First-principles data

| Compound | Symmetry | Functional | Field gradient Vzz (La) [×10²¹ V/m²] | Field gradient's asymmetry (La) | Quadrupole coupling size (La) [MHz] | Highest NQR line (La) [MHz] | Field gradient Vzz (In) [×10²¹ V/m²] | Field gradient's asymmetry (In) |
|---|---|---|---|---|---|---|---|---|
| La-Au-Zn-In compound La2Au4Zn3In | P-4m2, no. 115 | r2SCAN | 5.37 | 0.14 | 26.8 | 5.72 | -4.83 | 0.00 |